{"compound": "Sc4GeTe3", "space_group": "Pm-3m, No. 221", "method": "GAM", "ΔHf [eV/atom]": -0.5}
{"compound": "Sc2CO", "space_group": "R-3m, No. 166", "method": "PBEsol", "ΔHf [eV/atom]": -1.9}
{"compound": "Ca2NiO3Br", "space_group": "P4/nmm", "method": "optB86b-vdW", "remark": "doubtful: it includes the strain energy of another functional's geometry", "ΔHf [eV/atom]": -2.3}
{"compound": "CoNi3Al4", "space_group": "P4/mmm, No. 123", "method": "PBEsol", "ΔHf [eV/atom]": -0.6}
{"compound": "HfNb4Se7Te3", "space_group": "P3m1", "method": "HSE06", "remark": "doubtful: it includes the strain energy of another functional's geometry", "ΔHf [eV/atom]": -0.9}
{"compound": "Sc2TlSe", "space_group": "R3m, No. 160", "method": "RPA@r2SCAN", "ΔHf [eV/atom]": -1.0}
{"compound": "CuCo5Ge3", "space_group": "P63/mcm, No. 193", "method": "r2SCAN-L", "remark": "doubtful: it includes the strain energy of another functional's geometry", "ΔHf [eV/atom]": 0.0}
{"compound": "TaNbZr2Ti4As4", "space_group": "Amm2", "method": "LDA", "remark": "doubtful: it includes the strain energy of another functional's geometry", "ΔHf [eV/atom]": -0.8}
{"compound": "Ga2AlP3", "space_group": "Cm, No. 8", "system": "Cm atomic arrangement with 50% mixed pairs", "method": "PBEsol+D3(BJ)", "ΔHf [eV/atom]": -0.4}
{"compound": "ordered Ba0.5Sr0.5O", "space_group": "P-3m1, No. 164", "method": "PBEsol", "ΔHf [eV/atom]": -2.6}
{"compound": "CuIn2BiSe2", "space_group": "I-4m2", "method": "r2SCAN+SOC", "ΔHf [eV/atom]": -0.3}
{"compound": "C18H10Br2N2", "space_group": "P21/c, No. 14", "method": "LDA", "remark": "doubtful: it includes the strain energy of another functional's geometry", "ΔHf [eV/atom]": -0.1}
{"compound": "ordered PbHf0.5Ti0.5O3", "space_group": "Fm-3m, No. 225", "method": "SevenNet-l3i5 (machine-learned potential)", "ΔHf [eV/atom]": -2.4}
{"compound": "InGa5AsSb5", "space_group": "P3m1", "method": "r2SCAN+D3(BJ)", "remark": "doubtful: it includes the strain energy of another functional's geometry", "ΔHf [eV/atom]": -0.2}
{"compound": "BaYFe2O5", "space_group": "P4/mmm, No. 123", "method": "PBEsol", "remark": "not the ground state", "ΔHf [eV/atom]": -2.3}
{"compound": "RbZn2Cl5", "space_group": "C2, No. 5", "method": "PBEsol", "ΔHf [eV/atom]": -1.4}